Calculated properties

Be2Si2As3P [Pm], Ga substituting for Si (next to 2 As and 2 P), 1 in 8 by PBEsol => lattice parameter a 6.459 Å, b 3.721 Å, lattice constant c 6.443 Å, ⟨d⟩ from the doped site to its 4 NNs 2.413 Å, relative variation of the volume per atom 0.587 %